First-principles data

H4MnO2BrCl (Cm) was studied in LDA+U, where its highest spin magnetic moment among all atomic sites equals 4.501 Bohr magnetons.